Calculated properties

| Crystal | Space group | System | Functional | Remark | Result |
|---|---|---|---|---|---|
| ordered Hf0.5Zr0.5O2 | Pc | substitutional La on the Zr site, polar orthorhombic phase, Hf and Zr in alternate (001) planes, charge +1, spin 1, about C1 symmetry, nucleus: Hf with 7 O at 2.02 to 2.27 Å, 7.73 Å from the atom with the most spin | HSE | a lower, rearranged state exists; the defect's images may have set the spin's place | net spin on the atom (in its Voronoi cell) 0.008 electrons; net p spin on the atom (in its PAW sphere) 0.003 electrons; net d spin on the atom (in its PAW sphere) 0.003 electrons |
| rutile TiO2 | - | (111) film strained 50% of the way to the lattice of RuO2, space group C2/m | HSE06 on r²SCAN+rVV10 geometries | not checked against measurements; its symmetry isn't settled | calculated band gap 3.43 eV |
| single O atom inserted into amorphous Ta75Si25 | - | in one cell, at the most stable site, with nearby atoms Ta 2.07, Ta 2.11, Ta 2.12, Ta 2.14, Ta 2.15 Å away | r²SCAN | a learned potential made the glass | Bader charge of O -1.36 e; rough partial volume of O 5.1 Å³; largest displacement of a host atom (one of Ta) 0.40 Å |
| rutile-type TiO2 with 1 Si substituted for Ti per 8 formula units | - | (110) film clamped to the lattice of SnO2, space group P1, the ideal rutile cell's axes a ≤ b, single domain at 0 K and fixed strain | r²SCAN+rVV10 with PBEsol's Born charges and ε∞ | this method missed its lab check; for one orientation of the dopants; the cell is polar, so this may be a frozen ferroelectric's response; undoped rutile TiO2 comes out much too soft | permittivity between fields of ±1 MV/cm (normal to the film) 37.1; polarization induced by 1 MV/cm (normal to the film, in the stiffer sense) 3.14 μC/cm²; energy density stored at 1 MV/cm (normal to the film, in the stiffer sense) 1.56 J/cm³ |
| elementary step CHOH* → CH* + OH* on NiSi(111) with mixed Ni/Si termination | - | - | RPBE//rev-vdW-DF2 | - | activation barrier from the adsorbed reactant 0.09 eV |
| HfO2 | Pca21 | vacancy of O next to a vacancy of O, charge +1, spin 1/2, on the O site with 3 Hf at a mean 2.10 Å and the O site with 4 Hf at a mean 2.18 Å, about C1 symmetry, nucleus: Hf with 6 O at 2.03 to 2.20 Å, 5.12 Å from the atom with the most spin | r²SCAN on HSE06 geometries | hardly checked against measurements for such a metal; the electron may be partly the host's own; the orbital term is left out, and may be large; the isotropic part lacks core polarization | isotropic ¹⁷⁷Hf hyperfine coupling a 16.9 MHz; axial ¹⁷⁷Hf hyperfine coupling b (A∥ = a + 2b) 1.39 MHz |
| a-In–Ga–Zn–O with cation ratio In:Ga:Zn = 1:2:1 | - | Ga atom (with a share of the trapped electrons; neighbours O at 1.85, 1.87 and 1.95 Å; nearest metal In at 2.56 Å; 1.63 Å from the defect) at an O vacancy (charge 0; the missing O was bonded to 1 In, 2 Ga and 1 Zn; nearest metals Ga at 1.6 Å, In at 1.7 Å, Ga at 2.1 Å, Zn at 2.5 Å and Zn at 3.6 Å) | HSE06 on r²SCAN geometries | such values missed their lab check; a learned potential made the glass | quadrupole coupling C_Q of ⁷¹Ga 26.6 MHz; field-gradient asymmetry η 0.54 |
| CH2NH2(ads) → CHNH2(ads) + H(ads) on Si-terminated tetragonal MoSi2(112) | - | - | rev-vdW-DF2 | not checked against measurements; the surface itself rearranges | reaction energy (each species adsorbed separately) 0.31 eV |
| gas-phase dissociation YH(NHMe)2⁻ → YH(NHMe) + NHMe⁻ | - | - | ωB97M-V//ωB97X-D3(BJ) | not checked against measurements | dissociation energy at 0 K 3.86 eV |
| decomposition of surface-bound HCOOH to surface-bound CHOH and O on Ru(0001) with 5.9 coadsorbed CO per nm² | - | 1.02 nm² cell | optB88-vdW//rev-vdW-DF2 | the same calculation in rev-vdW-DF2 missed its lab check on clean surfaces' barriers | activation barrier from the adsorbed reactant 0.91 eV; energy of the transition state less that on the clean surface, both relative to the gas 0.21 eV |
| titanium trialuminide | I4/mmm | substitutional Ta on the Al site, the lowest of the inequivalent sites | optB86b-vdW on r²SCAN geometries | not checked against measurements | solution energy (against bulk Ta and bulk Al) 0.71 eV |
| the reaction Cu(hfac)(vtms)(g) + 3 Al(C2H5)3(g) → CuAl2(s) + Al(C2H5)2(hfac)(g) + vtms(g) + 7 C2H4(g) + 7/2 H2(g) | - | hfac: hexafluoroacetylacetonate, vtms: vinyltrimethylsilane, SiC5H12 | ωB97M-V with measured sublimation enthalpies and rev-vdW-DF2's formation energy of the solid | this method missed its lab check | reaction enthalpy at 298 K 3.28 eV |